Formula  Space group  System  Theory  PBE0 bandgap (29% HF exchange) [eV]
Rb₂SeCl₆  Fm3̄m  share: 29  PBE0 with 29% exact exchange  4.04